Simulation summary

We ran GGA-PBEsol on rhombohedral ordered Ge1.5Si1.5N4 [R3] ((0001) biaxial strain, ε = -1.2%) (remark: doubtful) and found that its E_strain is 5.357 meV per atom.
When monoclinic ordered In0.25Al0.75N [Cm] (uniaxially strained by -0.5% along [001]) is calculated with GGA-PBEsol, the cell volume per atom is 11.6 A^3/atom.
When orthorhombic ordered GaP0.25As0.75 [Amm2] ((001) biaxial strain, ε = +1.5%) is calculated with r²SCAN, the longest center-to-vertex distance in the P coordination polyhedron is 2.417 Å and the strain perpendicular to the (001) plane is -1.290 %.
We ran optB88-vdW on tetragonal NaNb4O5F [P4/mmm] ((001) biaxial strain, ε = -2%) and found that its cell volume per atom is 12.7 A^3/atom.
When monoclinic Ga7P4As2Sb [Cm] is calculated with GGA-PBEsol, the ΔE_f is -0.31 eV per atom.
As measured, unstrained GaN (hexagonal, P63mc) has a band gap of 3.5 eV (0 K). When wurtzite GaN [P63mc] (+3.6% biaxial strain in the (11-20) plane) is calculated with GW (G₀W₀@PBE), the theoretical direct gap E_g,dir is 2.134 eV.
We ran GGA-PBEsol on Cu2ZnHfS4 [I-4] (+2% uniaxial strain along [110]) and found that its cell volume per atom is 19.3 A^3/atom.
When ZrIn8 [I4/mmm] is calculated with LDA, the theoretical E_g is 0.00 eV.
We ran HSE06 on CdHgSeTe [Pmm2] (+1.8% shear strain between [001] and [010]) (remark: doubtful: the step to a band edge, which was taken from another method's bands, may not hold here) and found that its theoretical direct gap E_g,dir is 0.216 eV.
We ran HSE06 on beta-trigermanium tetranitride and found that its theoretical E_g is 3.64 eV.
We ran PBE+D3(BJ) on ZnSnO2 [P4mm] (remark: doubtful) and found that its electron band mass is 0.32 m_e.
We ran GGA-PBEsol on hexagonal WAs [P6_3mc] and found that its cell volume per atom is 16.9 A^3/atom.
When orthorhombic ordered Mg0.5Zn0.5O [Pmn2_1] is calculated with GGA-PBE, the bulk modulus B is 122 GPa.
When Heusler Co2MnSb [Fm-3m] is calculated with GGA-PBE, the net spin moment is 1.49 Bohr magnetons per atom.
We ran PET-OMat-S (machine-learned potential) on Ti5Nb2NiSi8 [Pm] and found that its G_VRH is 51.90 GPa, its Young's modulus (Voigt–Reuss–Hill average) is 138.1 GPa, its Poisson's ratio from the Hill-averaged bulk and shear moduli is 0.330, its v_L (polycrystal) is 6.445 km/s, its transverse elastic wave velocity in the polycrystal is 3.247 km/s and its Debye temperature from elastic wave velocities is 440.1 K.
We ran r2SCAN+D3(BJ) on Sr4In2PN [Amm2] (remark: doubtful: the average over energy may be far from the value at the Fermi level itself, and can even change the other way) and found that its near-Fermi-level density of states (DOS, window half-width ≈ 0.2 eV) is 0.453 states/eV per atom.